At the PBEsol level, TiIrSi2 [P21/m] shows a density of states within about 0.2 eV of the Fermi level of 0.536 states/eV per atom.
At the PBEsol level, B2 IrLu [Pm-3m] (-0.5% biaxial strain in the (001) plane) (remark: doubtful) shows a density of states within about 0.2 eV of the Fermi level of 0.216 states/eV per atom and a mean Fermi velocity of 2.505 10⁵ m/s.
According to optB88-vdW, trigonal AlGaNAs [P3m1] has a density of states within about 0.2 eV of the Fermi level of 0.102 states/eV per atom.
At the PW91 level, cubic Be2Si [Fm-3m] (+1% biaxial strain in the (001) plane, other dimensions held) shows a density of states within about 0.2 eV of the Fermi level of 0.135 states/eV per atom.
At the LDA level, trigonal Ag4Li2O3 [P-3m1] shows a density of states within about 0.2 eV of the Fermi level of 0.450 states/eV per atom.
According to PBE+D3(BJ), hexagonal SiC [P-6m2] has a density of states within about 0.2 eV of the Fermi level of 0.287 states/eV per atom, a mean Fermi velocity of 10.71 10⁵ m/s and an energy relative to the P63mc (form 1) structure of 1262 meV/atom.
According to r²SCAN, a sheet of VWS4 (+1.6% biaxial strain in its plane) has a density of states within about 0.2 eV of the Fermi level of 0.420 states/eV per atom, an energy relative to the unstrained cell of 7.605 meV/atom and a mean in-plane stress, positive in tension of 2.483 N/m.
According to r²SCAN, tetragonal NbBiBa2O6 [P4/mmm] (at 7.5 GPa) has a density of states within about 0.2 eV of the Fermi level of 0.129 states/eV per atom.
According to BLYP, a sheet of VSn2Se6 has a density of states within about 0.2 eV of the Fermi level of 0.487 states/eV per atom, a spin polarisation near the Fermi level of 50.85 % and a largest spin moment on one atom of 1.049 μB.
According to LDA, monoclinic Ni3PtGeSi3 [Pm] (+1.5% shear strain between [010] and [100]) has a density of states within about 0.2 eV of the Fermi level of 0.296 states/eV per atom, an energy relative to the unstrained cell of 1.037 meV/atom and a shear stress of 1.746 GPa.
According to PBE, Na2Zn2CS [P4mm] (on the lattice of Na2Mn2CS) has a density of states within about 0.2 eV of the Fermi level of 0.110 states/eV per atom.
At the LDA level, orthorhombic Ga2LiAs2 [Cmmm] (remark: doubtful) shows a density of states within about 0.2 eV of the Fermi level of 0.416 states/eV per atom.
According to SCAN, NbMo2CrN4 [P2/m] has a density of states within about 0.2 eV of the Fermi level of 0.518 states/eV per atom.
According to LDA, HfSi2 [Immm] has a density of states within about 0.2 eV of the Fermi level of 0.562 states/eV per atom, a mean Fermi velocity of 5.791 10⁵ m/s and an energy relative to the Fddd structure of 185.6 meV/atom.
According to LDA, InAuSb2 [P3m1] has a density of states within about 0.2 eV of the Fermi level of 0.548 states/eV per atom and a mean Fermi velocity of 6.276 10⁵ m/s.
At the AM05 level, Ag2Cu3NiSn2 [Pm] (-3.6% biaxial strain in the (001) plane, other dimensions held) shows a density of states within about 0.2 eV of the Fermi level of 0.320 states/eV per atom.